DFT results

| Crystal | Space group | Case | Functional | Theoretical band gap [eV] |
|---|---|---|---|---|
| PbCd2SeTe2 | P3m1 | - | HSE | 1.10 |
| Sc₃Y₂Ga₂N₇ | R3m | biaxially strained by +1.2% in the (0001) plane | GGA-PBEsol | 0.35 |
| C₆H₁₀O₆ | C2 | external pressure of 2 GPa | GW (G0W0 from HSE06) | 8.31 |
| ZnAlSbSe | R3m | - | WC | 0.20 |
| GeScSbTe₄ | Cm | - | HSE | 0.00 |
| NaInGeS₄ | I4̄ | - | HSE | 3.69 |
| Ga4N2PAs | Cm | +3.38% shear strain between [010] and [100] | r²SCAN | 0.00 |
| Hf₂Se₃ | C2/m | - | HSE | 0.00 |